crystal, space group, theory, HSE06 band gap pressure coefficient [meV per GPa], derivative of the HSE06 energy gap with respect to ln V [eV]
Rb₅S₂Cl, Pnma, "HSE06, on r2SCAN+rVV10's cells", 294, -2.83
Ba₄SbI₅, Immm, "HSE06, on r2SCAN+rVV10's cells", -100, 1.93